First-principles data

- Hf2ZrS6 in R-3, neutral Hf-on-Zr antisite, 36-atom cell: PBE+D3(BJ) average outward relaxation of the first-neighbor shell around the defect -0.019 Å, largest displacement of a host atom 0.020 Å
- 4H-Ge in P63/mmc, neutral Ge vacancy (site 2 of 2), 32-atom cell: r2SCAN average outward relaxation of the first-neighbor shell around the defect -0.157 Å, largest displacement of a host atom 0.352 Å